First-principles data

derived from r2SCAN and from diffusion Monte Carlo on cohesion (with LDA's fixed nodes) predicts that Ca10Al6Si13N30 in P1 has an E_coh/V (DMC) of 0.479 eV/Å³.
derived from r2SCAN and from diffusion Monte Carlo on cohesion (with LDA's fixed nodes) predicts that B₂C₂Mg in Cmce, No. 64 has an E_coh/V (DMC) of 0.630 eV/Å³.
derived from r2SCAN and from diffusion Monte Carlo on cohesion (with LDA's fixed nodes) gives B₂CaO₈Si₂ in P1̄, No. 2 an E_coh/V (DMC) of 0.768 eV/Å³.
derived from r2SCAN and from diffusion Monte Carlo on cohesion (with LDA's fixed nodes) gives B₄₆C₁₃ in P1, No. 1 an E_coh/V (DMC) of 0.907 eV/Å³.
derived from r2SCAN and from diffusion Monte Carlo on cohesion (with LDA's fixed nodes) predicts that alpha-boron oxide has an E_coh/V (DMC) of 0.734 eV/Å³.
derived from r2SCAN and from diffusion Monte Carlo on cohesion (with LDA's fixed nodes) predicts that γ-lithium metaborate has an E_coh/V (DMC) of 0.831 eV/Å³.